{"compound": "Si", "system": "yttrium interstitial, charge +1, spin 1, about C3v symmetry, nucleus: Si with 4 Si at 2.35 to 2.36 Å, 5.97 Å from the atom with the most spin, mean of 6 alike", "method": "DD-PBE0 on HSE06 geometries", "remark": "the ground state is unsure", "net spin on the atom (in its Voronoi cell) [electrons]": 0.007}